Q: What does r²SCAN+rVV10, from the optical spectrum give for CaIr2B2 (#70)?
A: The plasma energy of the free electrons is 2.52 eV.

Task: estimate the r²SCAN, from the optical spectrum result for Li2MgGa3 (#141).
Answer: plasma energy of the free electrons 5.78 eV

Task: estimate the r²SCAN, from the optical spectrum result for ZrP (zirconium monophosphide) (#225).
Answer: plasma energy of the free electrons 6.69 eV

Task: estimate the PBEsol, from the optical spectrum result for V2CrB6 (#191) (wavelength: 633, thickness: 10).
Answer: plasma energy of the free electrons 3.99 eV

Task: estimate the PBEsol, from the optical spectrum result for HfBF (#164) (wavelength: 633, thickness: 10).
Answer: plasma energy of the free electrons 3.85 eV

Q: What does r²SCAN, from the optical spectrum give for Cu5Al4Si (#12)?
A: The plasma energy of the free electrons is 5.55 eV.

Task: estimate the r²SCAN+rVV10, from the optical spectrum result for Y3CdC (#221).
Answer: plasma energy of the free electrons 1.97 eV

Q: What does r²SCAN, from the optical spectrum give for Li3Cu2P2 (#115)?
A: The plasma energy of the free electrons is 4.60 eV.